crystal, space group, system, functional, remark, Sn 3d core-level shift with respect to Sn_In in the +1 charge state [eV]
CuAu-I ordered GaInAs2, "P-4m2, no. 115", "V_In–Sn_In complex, In and Ga in alternate (001) planes (the real alloy is mostly random), charge -2, atom: Sn with 4 As at 2.61 to 2.65 Å, part of the defect", PBEsol ΔSCF on r2SCAN geometries, "such values missed their lab check, which had only other elements; one k-point can split like atoms by about 0.3 eV", -0.72
zinc blende InP, -, "H_i–Sn_In complex, charge 0, atom: Sn with 4 P at 2.61 to 3.11 Å, part of the defect", HSE06 ΔSCF on r2SCAN geometries, "such values missed their lab check, which had only other elements; one k-point can split like atoms by about 0.3 eV", -1.27